Calculated properties

compound, symmetry, system, theory, remark, substitutional energy [eV]
beta-Si3N4, P6_3/m, "indium incorporated on the silicon sublattice, 1 in 12", SCAN, doubtful: it includes the strain energy of another functional's geometry, 6.2
Al2NP, P3m1, "sulfur incorporated on the nitrogen sublattice, 1 in 9", PBE+D3(BJ), doubtful: it includes the strain energy of another functional's geometry, 0.2
GeSi2C2Sn, P3m1, "aluminum incorporated on the silicon sublattice (next to 4 C), 1 in 8", PET-OMat-S (machine-learned potential), -, -0.9
CoCuInSb, Pmn2_1, "magnesium incorporated on the indium sublattice, 1 in 8", PET-OMAD-S (machine-learned potential), -, 0.2